Simulation summary

formula  symmetry  case  theory  remark  energy of substitution [eV]
NaInSe2  R-3m  Pb substituting for In, 1 of 7 replaced  PET-OMat-S (machine-learned potential)  -  0.73
ferric titanate  C2/c  Ta substituting for Ti, 1 of 4 replaced  TM  doubtful: it includes the strain energy of another functional's geometry  0.58
Nb5WC2N4  P3m1  P substituting for N (site 4 of 4), 1 of 16 replaced  OFR2  doubtful: it includes the strain energy of another functional's geometry  3.14
ordered Hf2.5Zr0.5C2N  P3m1  Cl substituting for C (site 1 of 4), 1 of 16 replaced  r2SCAN+SOC  doubtful: it includes the strain energy of another functional's geometry  3.32
cadmium stannate  Pbam  Se substituting for O (5-fold site), 1 of 16 replaced  optPBE-vdW  -  3.14
Na2TeO3  P21/c  Se substituting for O (site 3 of 3), 1 in 24  GGA-PBEsol  -  2.99
ZnSnPSb  I212121  In substituting for Sn, 1 in 8  PET-OMAD-S (machine-learned potential)  -  -0.02
PuCo2Si2  Fmmm  Pt substituting for Co, 1 of 12 replaced  LDA  doubtful: it includes the strain energy of another functional's geometry  -0.47
ordered Mg0.4Zn0.6S0.8Se0.2  I-4m2  P substituting for S (next to 4 Zn), 1 of 12 replaced  r²SCAN  -  2.69
pyrite-type GeN2  Pa-3  As substituting for N, 1 in 16  HSE06  doubtful: it includes the strain energy of another functional's geometry  4.64
SnGe11  R3  Sb substituting for Sn, 1 of 4 replaced  GGA-PBEsol  doubtful  0.48
La2AgCu3Al4  P-4m2  Au substituting for Ag, 1 of 4 replaced  r2SCAN+SOC  doubtful: it includes the strain energy of another functional's geometry  -1.22
orthorhombic copper germanate  -  Pt substituting for Ge, 1 of 8 replaced  GGA-PBEsol  not the ground state; doubtful: it includes the strain energy of another functional's geometry  3.93
Ag2SiS3  P21/c  Sb substituting for S (site 3 of 3), 1 in 12  HSE06  -  1.97
Ta4W3  R-3m  V substituting for Ta (next to 5 Ta and 3 W), 1 in 16  r2SCAN+SOC  -  0.06
pyrite-type palladium(II) fluoride  -  In substituting for Pd, 1 of 8 replaced  optB88-vdW  doubtful: it includes the strain energy of another functional's geometry  -3.53